formula & space group & system & method & remark & result \\
\hline
bixbyite In2O3 & Ia-3, No. 206 & oxygen–oxygen defect pair (O_i–O_i), charge -2, C1 symmetry, local vibrational mode: the 2nd highest of 5 & RPBE at r²SCAN's lattice & its lab check passed, but had no case like this & ω_harm (80-site cell, 1 k-point) 709 cm-1 \\
AlN(10-10) slab with a single H adsorbed on every top-layer N and a single NH2 on every top-layer Al & - & band of the bend of NH bonded to three Al (the 2nd highest in wavenumber of 4 such; one mode per cell) at the reacting site after the step N-H* + HfCl4 → N-HfCl3* + HCl, 0.9 nm² surface cell & DFT-PBEsol & the product may have lower forms & harmonic wavenumber 998 cm-1 \\
α-cristobalite SiO2(101) with 4.9 single silanols per nm² & - & band of the O-H stretch of weakly hydrogen-bonded OH bonded to Si (the higher in wavenumber of 2 such; one mode per cell) at the reacting site after the step O-Ru(C5H5)* + H2O + H2O → O-Ru(OH)* + CpH + H2O (earlier: RuCp2 binds at O-H and loses Cp as CpH), 1.6 nm² cell & rev-vdW-DF2 & such values missed their lab check in r2SCAN+rVV10; the product may have lower forms & harmonic wavenumber 3590 cm-1 \\
diamond (C) & - & oxygen–tin defect pair (O_C–Sn_C), charge -2, C1 but nearly Cs symmetry, local vibrational mode: the only one found about its light atoms, mainly a stretch of C-O & PBEsol at r²SCAN's lattice & - & harmonic wavenumber 1614 cm-1 \\